Computed values

Fe₂CoNiB₄ (No. 6), -1.5% biaxial strain parallel to (100) by DFT-PBEsol -> volume 8 Å³ per atom
OsBC (No. 187) by DFT-PBE -> volume 9 Å³ per atom
TiSnS4 (P3m1) by PBE+D3(BJ) -> volume 21 Å³ per atom
Li₂MgNb₂O₇ (No. 139) by DFT-PBE -> volume 12 Å³ per atom